DFT results

Nb2Se3Te5W2 (space group No. 156)
functional: rev-vdW-DF2
calculated density: 8.152 g/cm^3
average distance from each atom to its closest neighbor: 2.675 Å
lattice parameter along the a axis: 3.518 Å
unit-cell parameter c: 27.15 Å
average distance from the Nb site to its 6 nearest neighbors: 2.700 Å

O4SiTi (space group No. 4)
functional: DFT-PBE
calculated density: 2.021 g/cm^3
average distance from each atom to its closest neighbor: 1.697 Å
lattice parameter along the a axis: 5.676 Å
cell length b: 5.264 Å
unit-cell parameter c: 7.697 Å
conventional unit-cell parameter β: 90.02 °

rock salt NZr (space group No. 225)
functional: DFT-PBEsol
calculated density: 7.399 g/cm^3
average distance from each atom to its closest neighbor: 2.277 Å
lattice parameter along the a axis: 4.554 Å
minimum nearest-neighbour distance for Zr: 2.277 Å
expt.: density 7.349 g/cm³ (NaCl type, X-ray density), a = 4.61 Å (rock salt)

La2O6VZn (space group No. 123)
functional: DFT-PBEsol
calculated density: 6.963 g/cm^3
average distance from each atom to its closest neighbor: 2.053 Å
lattice parameter along the a axis: 3.844 Å
unit-cell parameter c: 7.910 Å
average distance from the Zn site to its 6 nearest neighbors: 1.974 Å